According to DFT-r2SCAN, the Mn-Co-Ga compound MnCo3Ga4 (Cm, monoclinic) has a bulk modulus of 138 GPa.